Simulation summary

GaVTe4 (space group P2/m), neutral tellurium vacancy (next to 2 Ga and 1 V), 24-atom cell, from the pure elements by r2SCAN (remark: doubtful: it includes the strain energy of another functional's geometry) -> formation energy 0.58 eV